Computed values

compound, symmetry, system, method, remark, result
InAs, No. 44, "(110) biaxial strain, ε∥ = +2.25%", PBE, -, lattice constant a 4.320 Å; lattice constant b 4.463 Å; lattice constant c 6.312 Å
ordered SnSi₁.₅Ge₀.₅C₂(11-20), No. 160, 6.8-Å-thick slab, LDA, -, density of states within about 0.2 eV of the Fermi level 0.180 states/eV per atom
SnPtS2Se2, C2/m, "sheet, 1 layer", PBE, -, electron affinity 4.67 eV
CdNi₃O₄, No. 221, "neutral cadmium vacancy (VCd), 32 atoms/cell", PBEsol, -, density of states within about 0.4 eV of the Fermi level 0.941 states/eV per atom; spin polarisation near the Fermi level -35.96 %; net spin moment of the cell 19.68 μB; largest spin moment on one atom 1.299 μB
BaCO₃(100), No. 12, 6.7-Å-thick slab, MACE-MPA-0 (machine-learned potential), -, surface energy 0.39 J/m2
TiIrO₄(010), No. 65, 13.0-Å-thick slab, PET-OMAD-S (machine-learned potential), -, surface energy 0.88 J/m2
CuPt-ordered In₀.₅Ga₀.₅P(11-20), -, 8.0-Å-thick slab, PBEsol, -, electron affinity 4.06 eV
ordered WS₀.₇₅Te₁.₂₅, No. 8, "tellurium-site antimony (SbTe) (site 2 of 5), with 20% antimony", rev-vdW-DF2, -, lattice constant a 27.80 Å; lattice constant b 3.393 Å; lattice constant c 5.855 Å; mean distance from the doped site to its 3 nearest neighbours 2.800 Å; change in volume per atom -0.332 %
BiTaSe₄, No. 8, "sheet, thickness of 2 layers", LDA, -, density of states within about 0.2 eV of the Fermi level 0.274 states/eV per atom
W₃GeSi₅(010), No. 42, 20.7-Å-thick slab, r2SCAN+rVV10, -, density of states within about 0.2 eV of the Fermi level 0.328 states/eV per atom
Sc2AlN3, C2/m, -, PBE, -, hole mass (harmonic mean over directions) 0.431 m_e
MgAl, P2/m, -, PBEsol, -, density of states within about 0.2 eV of the Fermi level 0.452 states/eV per atom
Al₄SnO₈, No. 12, "neutral oxygen vacancy (VO) (next to 4 Al), 39 atoms per supercell, pure elements as reference", PBEsol, -, formation energy 6.61 eV
ordered CdS₀.₂₅Se₀.₂₅Te₀.₅, No. 160, -, PBEsol, -, formation energy -0.45 eV/atom
KAlF₄(100), No. 119, 18.3-Å-thick slab, HSE06@PBE, -, theoretical band gap 8.28 eV
FeRu₃(0001), No. 194, 6.2-Å-thick slab, RPBE, doubtful, work function 4.63 eV